amorphous In2O3, O atom (bonded to 4 In; to 3 In without the defect; 3.56 Å from the defect) at interstitial H (charge -1; as a hydroxyl; nearest metals In at 2.7 Å, In at 2.9 Å, In at 2.9 Å, In at 3.0 Å and In at 3.2 Å) by LAK on r2SCAN geometries (remark: such values missed their lab check; a learned potential made the glass; the structure isn't a minimum in HSE06; it may ionize in a larger cell; metals trap two of the electrons, and in HSE06 such forms are almost never as stable as charge +1; includes a lasting rearrangement of the glass) -> oxygen-17 quadrupolar coupling C_Q -1.91 MHz
InGaZnO4 (amorphous), O atom (bonded to 1 Ga and 3 Zn; 3.92 Å from the defect) at interstitial H (charge -1; as H on metal; nearest metals Zn at 1.7 Å, Zn at 1.8 Å, Ga at 3.0 Å, Ga at 3.0 Å and Zn at 3.2 Å) by LAK on r2SCAN geometries (remark: such values missed their lab check; a learned potential made the glass; usually not the lowest form at this charge) -> oxygen-17 quadrupolar coupling C_Q 2.90 MHz
amorphous 3:1:2 indium-gallium-zinc oxide, O atom (bonded to 3 In and 1 Ga; to 2 In and 2 Ga without the defect; 3.56 Å from the defect) at interstitial H (charge -1; as H on metal; nearest metals Zn at 1.7 Å, Zn at 1.7 Å, In at 3.0 Å, In at 3.2 Å and Ga at 3.3 Å) by DFT (r2SCAN) (remark: such values missed their lab check; a learned potential made the glass; the structure isn't a minimum in HSE06; usually not the lowest form at this charge; includes a lasting rearrangement of the glass) -> oxygen-17 quadrupolar coupling C_Q 3.04 MHz, η_Q 0.50
amorphous ternary oxide containing indium and gallium in a mole ratio of 1 to 1, O atom (bonded to 3 In; to 3 In and 1 Ga without the defect; 3.04 Å from the defect) at an O vacancy holding one H (charge -1; as H on metal; the missing O was bonded to 4 In; nearest metals In at 2.1 Å, In at 2.3 Å, In at 2.3 Å, In at 2.6 Å and Ga at 3.1 Å) by HSE06 on r2SCAN geometries (remark: such values missed their lab check; a learned potential made the glass; it may ionize in a larger cell; metals trap two of the electrons, and in HSE06 such forms are almost never as stable as charge +1) -> oxygen-17 quadrupolar coupling C_Q 4.12 MHz
amorphous 4:2:3 indium-gallium-zinc oxide, O atom (bonded to 3 In and 1 Zn; 2.47 Å from the defect) at interstitial H (charge -1; as H on metal; nearest metals Ga at 1.8 Å, In at 1.8 Å, Zn at 2.5 Å, In at 2.8 Å and Ga at 2.8 Å) by DFT (r2SCAN) (remark: such values missed their lab check; a learned potential made the glass; usually not the lowest form at this charge) -> oxygen-17 quadrupolar coupling C_Q 1.68 MHz, η_Q 0.66
amorphous 1:3:2 indium-gallium-zinc oxide, O atom (bonded to 1 Ga and 2 Zn at 1.86 to 1.91 Å), quenched sample no. 4, free of defects by DFT (r2SCAN) (remark: such values missed their lab check; a learned potential made the glass) -> oxygen-17 quadrupolar coupling C_Q 4.42 MHz, η_Q 0.25
amorphous 1:1:4 indium-gallium-zinc oxide, O atom (of a hydroxyl; neighbours Ga at 1.94 Å (which has 4 O), Zn at 2.06 Å (4 O), In at 2.57 Å (6 O); H at 0.970 Å; 0.97 Å from the defect) at interstitial H (charge -1; as a hydroxyl; nearest metals Ga at 2.5 Å, Zn at 2.7 Å, In at 2.8 Å, Ga at 3.4 Å and Zn at 3.6 Å) by LAK on r2SCAN geometries (remark: such values missed their lab check; a learned potential made the glass; metals trap two of the electrons, and in HSE06 such forms are almost never as stable as charge +1; includes a lasting rearrangement of the glass) -> oxygen-17 quadrupolar coupling C_Q -6.39 MHz, η_Q 0.26
amorphous 3:2:1 indium-gallium-zinc oxide, O atom (bonded to 1 In and 2 Ga; 3.90 Å from the defect) at interstitial H (charge -1; as H on metal; nearest metals Ga at 1.8 Å, In at 2.0 Å, Zn at 2.4 Å, In at 2.5 Å and Ga at 2.8 Å) by DFT (r2SCAN) (remark: such values missed their lab check; a learned potential made the glass; usually not the lowest form at this charge; includes a lasting rearrangement of the glass) -> oxygen-17 quadrupolar coupling C_Q 3.47 MHz, η_Q 0.69
amorphous In-Ga oxide (In:Ga = 3:1), O atom (bonded to 4 In at 2.22 to 2.31 Å), defect-free, quenched sample 1 by LAK on r2SCAN geometries (remark: such values missed their lab check; a learned potential made the glass) -> oxygen-17 quadrupolar coupling C_Q 1.31 MHz
amorphous 2:1:1 indium-gallium-zinc oxide, O atom (bonded to 3 In and 1 Ga; 3.03 Å from the defect) at an O vacancy (charge 0; the missing O was bonded to 2 In and 1 Ga; nearest metals Ga at 1.6 Å, In at 1.7 Å, In at 2.2 Å, Zn at 3.8 Å and In at 3.9 Å) by HSE06 on r2SCAN geometries (remark: such values missed their lab check; a learned potential made the glass) -> oxygen-17 quadrupolar coupling C_Q -3.55 MHz
amorphous ternary oxide containing gallium and zinc in a mole ratio of 1 to 2, O atom (bonded to 2 Ga and 1 Zn; 2.72 Å from the defect) at an O vacancy holding two H (charge +2; as one H on metal and a hydroxyl; the missing O was bonded to 1 Ga and 3 Zn; nearest metals Ga at 1.9 Å, Zn at 1.9 Å, Zn at 2.1 Å, Zn at 2.8 Å and Zn at 3.3 Å) by HSE06 on r2SCAN geometries (remark: such values missed their lab check; a learned potential made the glass) -> oxygen-17 quadrupolar coupling C_Q 5.13 MHz
Ga2O3 (amorphous), O atom (bonded to 3 Ga; 2.84 Å from the defect) at interstitial H (charge -1; as H on metal; nearest metals Ga at 1.6 Å, Ga at 2.1 Å, Ga at 2.8 Å, Ga at 2.8 Å and Ga at 3.5 Å) by LAK on r2SCAN geometries (remark: such values missed their lab check; a learned potential made the glass; usually not the lowest form at this charge) -> oxygen-17 quadrupolar coupling C_Q 4.78 MHz
amorphous 2:2:1 indium-gallium-zinc oxide, O atom (bonded to 2 In and 1 Ga; 3.07 Å from the defect) at interstitial H (charge -1; as H on metal; nearest metals In at 1.8 Å, In at 1.9 Å, Ga at 2.7 Å, Ga at 3.2 Å and In at 3.4 Å) by LAK on r2SCAN geometries (remark: such values missed their lab check; a learned potential made the glass; usually not the lowest form at this charge) -> oxygen-17 quadrupolar coupling C_Q 4.93 MHz
amorphous 1:1:2 indium-gallium-zinc oxide, O atom (bonded to 1 In, 1 Ga and 1 Zn; 2.69 Å from the defect) at interstitial H (charge +1; as a hydroxyl; nearest metals Ga at 2.4 Å, Zn at 2.5 Å, Zn at 2.6 Å, Zn at 2.8 Å and Ga at 2.9 Å) by HSE06 on r2SCAN geometries (remark: such values missed their lab check; a learned potential made the glass; the sign means little, as η is near 1) -> oxygen-17 quadrupolar coupling C_Q 3.84 MHz